Computed values

Compound  Space group  System  Method  Elastic strain energy [meV/atom]  Average in-plane normal stress (+ tensile, − compressive) [GPa]
HfZrSnS6  P3m1  -2% biaxial strain in the (0001) plane  PBE+D3(BJ)  9.801  -3.518